With DFT (r2SCAN), we obtain for CuAuSb4 (P21/c) a number of electrons in occupied 3d states per Cu atom of 9.7, an EF-referenced center of mass of the occupied Cu 3d partial DOS of -3.67 eV, a number of electrons in occupied 5d states per Au atom of 9.5, an EF-referenced center of mass of the occupied Au 5d partial DOS of -5.44 eV, a number of electrons in occupied 5s states per Sb atom of 1.8 and an EF-referenced center of mass of the occupied Sb 5s partial DOS of -9.25 eV. Calculations on LuBiRu2O7 (Imma) with DFT (r2SCAN) yield a number of electrons in occupied 5d states per Lu atom of 1.1, a band center ε_5d − E_VBM of occupied Lu states of -4.97 eV, a number of electrons in occupied 4f states per Lu atom of 14, a band center ε_4f − E_VBM of occupied Lu states of -3.97 eV, a number of electrons in occupied 6s states per Bi atom of 1.8 and a band center ε_6s − E_VBM of occupied Bi states of -9.32 eV. Calculations on orthorhombic Ag8 Ga2 Sn1 (Imm2, no. 44) with DFT (r2SCAN) yield a number of electrons in occupied 5s states per Sn atom of 1.6, an EF-referenced center of mass of the occupied Sn 5s partial DOS of -7.52 eV, a number of electrons in occupied 5p states per Sn atom of 3.2 and an EF-referenced center of mass of the occupied Sn 5p partial DOS of -3.09 eV. Calculations on monoclinic Cu2 F2 H3 K1 O8 P2 (C2/m, no. 12) with r2SCAN+U yield a number of electrons in occupied 3p states per K atom of 6.0, a band center ε_3p − E_VBM of occupied K states of -11.16 eV, a number of electrons in occupied 3d states per Cu atom of 9.2, a band center ε_3d − E_VBM of occupied Cu states of -3.18 eV, a number of electrons in occupied 1s states per H atom of 0.3 and a band center ε_1s − E_VBM of occupied H states of -7.21 eV. With r2SCAN+rVV10, we obtain for VSbSe (C2/m) a number of electrons in occupied 3d states per V atom of 3.9, an EF-referenced center of mass of the occupied V 3d partial DOS of -2.22 eV, a number of electrons in occupied 5s states per Sb atom of 1.8, an EF-referenced center of mass of the occupied Sb 5s partial DOS of -9.20 eV, a number of electrons in occupied 5p states per Sb atom of 3.3 and an EF-referenced center of mass of the occupied Sb 5p partial DOS of -2.93 eV. Calculations on monoclinic Mn1 O3 Zn2 (Cc, no. 9) with r2SCAN+U yield a number of electrons in occupied 3d states per Zn atom of 9.9, a band center ε_3d − E_VBM of occupied Zn states of -5.19 eV, a number of electrons in occupied 3d states per Mn atom of 5.2, a band center ε_3d − E_VBM of occupied Mn states of -2.22 eV, a number of electrons in occupied 2p states per O atom of 5.4 and a band center ε_2p − E_VBM of occupied O states of -3.59 eV. Calculations on tetragonal Ga4 In1 Sr2 Zn3 (P4̄m2, no. 115) with DFT (r2SCAN) yield a number of electrons in occupied 3d states per Zn atom of 9.9, an EF-referenced center of mass of the occupied Zn 3d partial DOS of -7.49 eV, a number of electrons in occupied 5s states per In atom of 1.1, an EF-referenced center of mass of the occupied In 5s partial DOS of -6.27 eV, a number of electrons in occupied 5p states per In atom of 2.4 and an EF-referenced center of mass of the occupied In 5p partial DOS of -3.57 eV. With DFT (r2SCAN), we obtain for tetragonal Co1 In1 La2 Zn1 (P4/mmm, no. 123) a number of electrons in occupied 5d states per La atom of 2.4, an EF-referenced center of mass of the occupied La 5d partial DOS of -1.96 eV, a number of electrons in occupied 4f states per La atom of 0.2, an EF-referenced center of mass of the occupied La 4f partial DOS of -1.19 eV, a number of electrons in occupied 3d states per Co atom of 8.0 and an EF-referenced center of mass of the occupied Co 3d partial DOS of -1.72 eV. With r2SCAN+U+rVV10, we obtain for Ni3(P2O7)2 (P-1) a number of electrons in occupied 3d states per Ni atom of 8.1, a band center ε_3d − E_VBM of occupied Ni states of -2.61 eV, a number of electrons in occupied 3p states per P atom of 1.1, a band center ε_3p − E_VBM of occupied P states of -5.60 eV, a number of electrons in occupied 2p states per O atom of 5.0 and a band center ε_2p − E_VBM of occupied O states of -3.28 eV. With DFT (r2SCAN), we obtain for tetragonal Ge1 Sc1 Ta1 (P4/nmm, no. 129) a number of electrons in occupied 3d states per Sc atom of 1.8, an EF-referenced center of mass of the occupied Sc 3d partial DOS of -1.81 eV, a number of electrons in occupied 5d states per Ta atom of 4.1, an EF-referenced center of mass of the occupied Ta 5d partial DOS of -2.25 eV, a number of electrons in occupied 4s states per Ge atom of 1.4 and an EF-referenced center of mass of the occupied Ge 4s partial DOS of -9.15 eV. With DFT (r2SCAN), we obtain for orthorhombic Ga1 La1 Y1 (Pnma, no. 62) a number of electrons in occupied 4s states per Ga atom of 1.2, an EF-referenced center of mass of the occupied Ga 4s partial DOS of -6.07 eV, a number of electrons in occupied 4p states per Ga atom of 2.5 and an EF-referenced center of mass of the occupied Ga 4p partial DOS of -1.41 eV. Calculations on monoclinic Ca1 Cl1 H1 S1 (C2/m, no. 12) with r2SCAN+rVV10 yield a number of electrons in occupied 1s states per H atom of 0.6, a band center ε_1s − E_VBM of occupied H states of -5.83 eV, a number of electrons in occupied 3p states per S atom of 5.0, a band center ε_3p − E_VBM of occupied S states of -1.55 eV, a number of electrons in occupied 3p states per Cl atom of 5.8 and a band center ε_3p − E_VBM of occupied Cl states of -2.48 eV.